DFT results

MeOH adsorbed on bare Si(100), with buckled dimers (p(2×2)), adsorbed as the whole molecule, 0.85 per square nanometre / r2SCAN+rVV10 / deformation energy of the surface: 0.15 eV / deformation energy of the adsorbate: 0.06 eV / interaction energy of the deformed adsorbate and surface: -1.42 eV / nonlocal dispersion term of the adsorption energy: -0.19 eV / zero-point energy change on adsorption: 0.06 eV / highest harmonic wavenumber of the adsorbate: 3661 cm-1
amorphous InGaZnO4 (cooled at 270 K/ps), Ga atom (bonded to 4 O; 3.65 Å from the defect) at interstitial H (charge +1; as a hydroxyl; nearest metals Ga at 2.4 Å, Zn at 2.5 Å, Zn at 2.6 Å, In at 2.9 Å and Zn at 2.9 Å) / r²SCAN (remark: not checked against measurements; a learned potential made the glass; includes a lasting rearrangement of the glass; without the cell's charged background, about 0.2 eV higher per unit of positive charge; with the core hole its sign may differ) / initial-state Ga 1s binding-energy shift (relative to its element's mean in the defect-free film): 0.14 eV / initial-state Ga 1s binding-energy shift (relative to the same atom without the defect): 0.03 eV
gas-phase ion-pair formation e⁻ + AlPhCl2 → AlPhCl⁺ + Cl⁻ + e⁻ / CCSD(T)//ωB97X-D3(BJ) (remark: not checked against measurements) / thermochemical threshold energy at 0 K: 8.43 eV
pristine NiSi(010) in the Pnma setting with b as the smallest lattice parameter, surface Si atom (bonded to 4 Ni, and to Si of the adsorbate; 0.1 Å above the adsorbate-free surface's top heavy atom) beside reacted SiH(NMe2)3 (split into C6H18N3Si (on Si) and H (on Ni)), at a coverage of 0.89/nm² / r2SCAN+rVV10 (remark: the thin slab distorts; the surface is metastable, as it has a lower form; other products may be lower) / shortest bond length Si-Ni: 2.27 Å / longest bond length Si-Ni: 2.35 Å / bond length Si-Si (to the adsorbate): 2.37 Å